PBEsol+DMFT predicts that InNi2Pd [P4/mmm] (under biaxial strain of +2% in the (001) plane, other dimensions fixed) has a maximum PM-phase persistent d-shell moment of 0.352 μB, a maximum short-time (τ = 0) d-shell moment of 1.014 μB and a quasiparticle mass enhancement 1/Z of 2.381.
PBEsol+DMFT gives Al11Cr4 [P-1] (+1.2% [100] uniaxial strain) a maximum PM-phase persistent d-shell moment of 1.627 μB and a maximum short-time (τ = 0) d-shell moment of 2.515 μB.
PBEsol+DMFT gives NiAlGe [F-43m] a maximum PM-phase persistent d-shell moment of 0.036 μB, a maximum short-time (τ = 0) d-shell moment of 0.945 μB and a quasiparticle mass enhancement 1/Z of 1.059.
PBEsol+DMFT predicts that Fe12Pt3Co [P4/mmm] has a maximum PM-phase persistent d-shell moment of 2.344 μB and a maximum short-time (τ = 0) d-shell moment of 2.647 μB.